First-principles data

Compound & Symmetry & System & experiment & Method & Result \\
\hline
MgZnO2 & P-4m2 & - & Mg0.5Zn0.5O (alloy): band gap 4.5 eV (film) & HSE06@PBE & calculated band gap 3.60 eV \\
SnWS2Se2 & P-6m2 & - & - & PBE+D3(BJ) & density 7.001 g/cm³; mean distance to the nearest neighbour 2.609 Å; lattice constant a 3.307 Å; lattice constant c 13.14 Å; mean distance from the Sn site to its 6 nearest neighbours 2.775 Å \\
Pt3PdSi4 & Pm & - & - & SevenNet-l3i5 (machine-learned potential) & formation energy -0.65 eV per atom \\
Fe4S3Te & P4mm & +1% biaxial strain in the (001) plane & - & PBE+D3(BJ) & strain normal to the (001) plane -1.028 % \\
Ag6InSn & P4/mmm & - & - & PET-OMat-S (machine-learned potential) & shear modulus (Hill average) 13.14 GPa; Young's modulus (Hill average) 37.22 GPa; elastic constant C11 81.35 GPa; elastic constant C12 70.52 GPa; elastic constant C13 71.18 GPa; elastic constant C33 81.83 GPa \\
Au5CuSn6 & P-3m1 & -0.8% biaxial strain in the (0001) plane & - & SevenNet-l3i5 (machine-learned potential) & volume 23.0 Å³ per atom \\
Eu2Rh3Ag7 & P2/m & - & - & PBE+U & volume 20.5 Å³ per atom \\
Ga2Al2Sb3As & C2 & - & - & DFT-PBE & formation energy -0.21 eV per atom \\
MgSnZn2O4 & Cm & +1.5% uniaxial strain parallel to [001] & - & DFT (LDA) & volume 12.0 Å³ per atom \\
Sr4Ni2O7 & Cmce & - & - & PBE+U & lattice constant a 12.64 Å; lattice constant b 5.478 Å; lattice constant c 10.70 Å \\
Ta3VO10 & Pm & at p = 2.5 GPa & - & revPBE+D3(BJ)-ATM & volume 13.4 Å³ per atom \\
CdCu3O4 & P3m1 & - & - & DFT-PBEsol & formation energy -0.55 eV per atom \\
CeMo2CSi2 & P4/mmm & +0.5% (110) biaxial strain & - & DFT-PBEsol & strain normal to the (110) plane -0.429 % \\
ZrTi2N3 & Immm & -2% (001) biaxial strain & - & DFT-r2SCAN & lattice constant a 3.026 Å; lattice constant b 4.295 Å; lattice constant c 9.400 Å; density 6.225 g/cm³; mean distance to the nearest neighbour 2.110 Å; shortest distance from N to its first shell of neighbours 2.092 Å \\
Ru3Mo2NiCu2 & C222 & - & - & PET-OMat-S (machine-learned potential) & volume 13.4 Å³ per atom \\
Ni4In7Sb & R3m & +1.2% biaxial strain in the (0001) plane & - & DFT-PBE & volume 20.5 Å³ per atom \\